Calculated properties

YScPt₄Ga₂ intermetallic (space group P-6m2) / r²SCAN / Y-4d N(E_F) per eV per Y atom: 0.55 / Sc-3d N(E_F) per eV per Sc atom: 0.64 / Pt-5d N(E_F) per eV per Pt atom: 0.19 / Ga-4s N(E_F) per eV per Ga atom: 0.044 / Ga-4p N(E_F) per eV per Ga atom: 0.64